DFT results

MgZn₆S₃Te₄ [Cm, monoclinic] / HISS / calculated widest gap near the Fermi level 2.413 eV / calculated gap between filled and empty levels 2.413 eV
HfGeSi₂O₈ [Immm, orthorhombic] / DD-r2SCANH / calculated widest gap near the Fermi level 5.860 eV / calculated gap between filled and empty levels 5.860 eV
rubidium lithium molybdenum oxide RbLiMoO₄ [Cc, monoclinic], palladium replacing lithium (Pd_Li), 1-in-4 replacement / DD-PBE0 (remark: doubtful) / calculated widest gap near the Fermi level 5.218 eV
AlB₂N₃ [P4̄m2, tetragonal], silicon replacing boron (Si_B) (site 2 of 2), with 25% silicon / MN15-L / calculated widest gap near the Fermi level 2.911 eV / calculated gap between filled and empty levels 0.000 eV
gallium aluminum phosphide GaAl₃P₄ [Pmm2, orthorhombic] / vdW-DF-C09 / calculated widest gap near the Fermi level 1.487 eV / calculated gap between filled and empty levels 1.487 eV
lanthanum tin oxide La₂Sn₂O₇ [Fd3̄m, cubic], calcium replacing lanthanum (Ca_La), 1-in-8 replacement / DFT-HSE06 / calculated widest gap near the Fermi level 4.200 eV / calculated gap between filled and empty levels 0.000 eV / largest spin moment on one atom 0.116 μB [experiment: undoped La2Sn2O7 (cubic, Fd-3m): optical gap = 3.93 eV (hydrothermal powder, 13 nm crystallites, from absorption edge, UV-vis diffuse reflectance)]
ZnAlNO [Pmc2₁, orthorhombic] / DFT-HSE06 / calculated widest gap near the Fermi level 3.444 eV / calculated gap between filled and empty levels 3.444 eV
lithium gold phosphide LiAuP₂ [Cc, monoclinic] / DFT-HSE06 / calculated widest gap near the Fermi level 0.666 eV / calculated gap between filled and empty levels 0.666 eV
zircon-type YVO₄, arsenic replacing oxygen (As_O), 1-in-24 replacement / DFT-HSE06 (remark: doubtful) / calculated widest gap near the Fermi level 1.321 eV [experiment: undoped YVO4 (I41/amd): band gap = 3.8 eV]
Cd₆S₅Se [R3, rhombohedral], neutral sulfur self-interstitial (Sᵢ), 24 atoms/cell / r2SCANh / calculated widest gap near the Fermi level 1.880 eV / calculated gap between filled and empty levels 1.880 eV
GaPSe₄ [P4̄2c, tetragonal], chlorine replacing selenium (Cl_Se), 1-in-32 replacement / HSE06+D3 / calculated widest gap near the Fermi level 1.166 eV / calculated gap between filled and empty levels 1.166 eV / net spin moment of the cell 1 μB / largest spin moment on one atom 0.210 μB
SrSiO₃ [Pna2₁, orthorhombic], germanium replacing silicon (Ge_Si), 1-in-8 replacement / TM / calculated widest gap near the Fermi level 4.091 eV / calculated gap between filled and empty levels 4.091 eV
wolframite-type ScTaO4 [P2/c], As substituting for Sc, 1 in 4 / evGW0@r2SCAN / calculated widest gap near the Fermi level 4.519 eV / calculated gap between filled and empty levels 4.519 eV
MgZrGe2O7 [C2], neutral O vacancy (site 3 of 4), 33-atom cell / DFT-HSE06 / calculated widest gap near the Fermi level 5.022 eV / calculated gap between filled and empty levels 5.022 eV
Ag2In2GeO6 [C2/m], F substituting for O (4-fold site), 1 in 18 / DFT-HSE06 / calculated widest gap near the Fermi level 1.539 eV / calculated gap between filled and empty levels 0.000 eV
Ag2Al2SSe3 [C2], I substituting for S, 1 in 4 / DFT-HSE06 / calculated widest gap near the Fermi level 2.296 eV / calculated gap between filled and empty levels 0.000 eV
nickel bismuth fluoride NiBiF₅ [C2/c, monoclinic], silicon replacing bismuth (Si_Bi), 1-in-4 replacement / DFT-PBEsol (remark: not the ground state) / calculated widest gap near the Fermi level 0.593 eV / calculated gap between filled and empty levels 0.000 eV
Sc4S5Se [C2/m], Ca substituting for Sc (next to 5 S and 1 Se), 4.17% Ca / DFT-r2SCAN / calculated widest gap near the Fermi level 0.408 eV / calculated gap between filled and empty levels 0.000 eV
Y6UO12 [R-3], S substituting for O (4-fold site), 1 in 24 / DFT-HSE06 / calculated widest gap near the Fermi level 2.715 eV / calculated gap between filled and empty levels 2.715 eV
TiSiC₂ [P6₃mc, hexagonal] / DFT-r2SCAN / calculated widest gap near the Fermi level 1.214 eV / calculated gap between filled and empty levels 1.214 eV
scheelite-type SrMoO₄, magnesium replacing strontium (Mg_Sr), 1-in-4 replacement / DFT-HSE06 / calculated widest gap near the Fermi level 5.293 eV / calculated gap between filled and empty levels 5.293 eV
FeF3 [I41/amd], Mn substituting for Fe, 1 in 8 / HSE12s / calculated widest gap near the Fermi level 4.705 eV / calculated gap between filled and empty levels 4.705 eV / net spin moment of the cell 1 μB / largest spin moment on one atom 4.367 μB
Cs₂ThBr₅I [I4mm, tetragonal], neutral bromine-site vacancy (V_Br) (3-fold site), 36 atoms/cell / DFT-HSE06 / calculated widest gap near the Fermi level 3.528 eV / calculated gap between filled and empty levels 1.334 eV / net spin moment of the cell 1 μB / largest spin moment on one atom 0.320 μB
Mg₂Cd₂Se₃Te [C2, monoclinic] / DFT-HSE06 / calculated widest gap near the Fermi level 2.351 eV / calculated gap between filled and empty levels 2.351 eV
sodium calcium bismuth oxide Na₃Ca₂BiO₆ [Fddd, orthorhombic], neutral calcium self-interstitial (Caᵢ), 24 atoms/cell / DD-r2SCANH / calculated widest gap near the Fermi level 2.644 eV / calculated gap between filled and empty levels 2.417 eV
wurtzite-stannite Cu₂ZnGeS₄ [Pmn2₁, orthorhombic], vanadium replacing zinc, 1-in-4 replacement / DSH / calculated widest gap near the Fermi level 2.044 eV / calculated gap between filled and empty levels 2.044 eV / net spin moment of the cell 3 μB / largest spin moment on one atom 2.553 μB [experiment: undoped Cu2ZnGeS4 (orthorhombic, Pmn21): band gap = 2.1 eV]
InGa3Al2N6 [P31m], P substituting for N (next to 1 Al and 3 Ga), 1 in 18 / r2SCAN+D4 / calculated widest gap near the Fermi level 2.049 eV / calculated gap between filled and empty levels 2.049 eV
MgZn₂Se₂Te [P3m1, trigonal], neutral tellurium-site vacancy (V_Te) (next to 3 Mg and 1 Zn), 48 atoms/cell / PBEsol+D3 / calculated widest gap near the Fermi level 0.542 eV / calculated gap between filled and empty levels 0.542 eV
hexagonal Ga₂S₃ [P6₁, hexagonal], lead replacing gallium (Pb_Ga) (site 2 of 2), 1-in-12 replacement / BEEF-vdW / calculated widest gap near the Fermi level 1.412 eV / calculated gap between filled and empty levels 0.091 eV [experiment: undoped Ga2S3 (Cc): band gap = 3.2 eV]
tetragonal PbTiO₃ [P4mm, tetragonal], iron replacing lead (Fe_Pb), 1-in-8 replacement / DFT-HSE06 (remark: doubtful: the run may have ended in a false, metastable or unconverged electronic or spin state) / calculated widest gap near the Fermi level 2.722 eV / calculated gap between filled and empty levels 2.722 eV / net spin moment of the cell 2 μB / largest spin moment on one atom 1.955 μB
Mg₂GaPN₄ [Pmn2₁, orthorhombic], mercury replacing gallium (Hg_Ga), 1-in-4 replacement / PBE0 / calculated widest gap near the Fermi level 2.245 eV / net spin moment of the cell 1 μB / largest spin moment on one atom 0.458 μB
Al₅As₃Se₃ [Pm, monoclinic], neutral hydrogen in an interstitial position (Hᵢ), 33 atoms/cell / mTASK / calculated widest gap near the Fermi level 2.920 eV / calculated gap between filled and empty levels 0.000 eV